formula & symmetry & method & elastic constant C44 [GPa] & Poisson's ratio (Hill average) & longitudinal speed of sound in a polycrystal [km/s] & transverse speed of sound in a polycrystal [km/s] & elastic Debye temperature [K] \\
\hline
Sc3Al & Pm-3m & vdW-DF2 & 46.30 & 0.243 & 6.123 & 3.569 & 420.3 \\
Ag$_3$Pt$_6$Ir & P3m1, No. 156 & MACE-MPA-0 (machine-learned potential) & 22.03 & 0.385 & 3.727 & 1.612 & 214.7 \\